Calculated properties

Formula; Space group; System; experiment; Theory; Remark; Energy of formation [eV/atom]
orthorhombic ordered NaBiTe₁.₅Se₀.₅; Imm2, #44; -; -; PBEsol; doubtful: it includes the strain energy of another functional's geometry; -0.50
hexagonal HfMoN₂ (hafnium molybdenum nitride); P6̄m2, #187; -; -; r2SCAN; -; -0.95
tetragonal RbLaSn₂S₆ (rubidium lanthanum tin sulfide); P4/mmm, #123; -; -; SevenNet-l3i5 (machine-learned potential); -; -0.87
Na12Hg2CuAgO8; Amm2; -; -; MACE-MPA-0 (machine-learned potential); -; -1.11
Hf2Ti2NbN5; R3m; -; -; TPSS; doubtful: it includes the strain energy of another functional's geometry; -1.67
tetragonal K₅Sr₂Bi₃ intermetallic; I4/mmm, #139; -; -; LDA; -; -0.65
hexagonal magnesium sulfide (MgS); P6₃mc, #186; -; MgS (rock-salt, Fm-3m): formation enthalpy = -351 kJ/mol, or -1.82 eV/atom (298 K); MACE-MPA-0 (machine-learned potential); -; -1.42
hexagonal ruthenium monosilicide (RuSi); P6₃/mmc, #194; wurtzite-type initial configuration; RuSi (phase not stated): formation enthalpy = -67 kJ/mol (298 K); PBEsol; -; 0.02
rhombohedral ordered K₀.₅Na₀.₅Cl; R3̄m, #166; -; -; PET-OMAD-S (machine-learned potential); -; -1.90
chalcopyrite magnesium silicon nitride; -; -; -; PBE+D3(BJ); doubtful: it includes the strain energy of another functional's geometry; -1.22
rhombohedral C₄GePb₅; R3m, #160; -; -; LAK; doubtful: it includes the strain energy of another functional's geometry; 1.35
tetragonal Bi₂S₂Te; I4₁md, #109; -; -; LDA; doubtful: it includes the strain energy of another functional's geometry; -0.10
monoclinic SnWO₅ (tin tungsten oxide); Pm, #6; -; -; r2SCAN; -; -1.96
monoclinic ZrVSi₄ (zirconium vanadium silicide); P2/c, #13; -; -; AM05; doubtful: it includes the strain energy of another functional's geometry; -0.60
monoclinic ordered Sc₀.₇₅Ga₀.₂₅N; C2/c, #15; -; -; PET-OMat-S (machine-learned potential); -; -1.45
monoclinic MoTiCr₂N₄ (molybdenum titanium chromium nitride); P2/m, #10; -; -; WC; doubtful: it includes the strain energy of another functional's geometry; -1.04
orthorhombic SZO (SrZrO₃); Cmcm, #63; -; SrZrO3 (Pnma): formation enthalpy = -1767.3 kJ/mol, or -3.6634 eV/atom (298 K); PBE; -; -3.42
hexagonal ordered W₀.₅Mo₀.₅O₂; P6̄m2, #187; -; -; PBE+D3(BJ); -; -1.90
trigonal S₃SeTiW; P3m1, #156; -; -; LDA; doubtful: it includes the strain energy of another functional's geometry; -1.07
hexagonal BrCu₂P; P6̄m2, #187; -; -; PBE+D3(BJ); -; 0.18
tetragonal GeMoSi; P4/mmm, #123; -; -; PBEsol; -; -0.40
LuInO3; R-3c; -; -; SevenNet-0 (machine-learned potential); -; -2.53
K3BaSe2I; P4/mmm; -; -; PET-OMat-S (machine-learned potential); -; -1.36
CdHg5Se6; C2; -; -; r2SCAN+D4; doubtful: it includes the strain energy of another functional's geometry; -0.29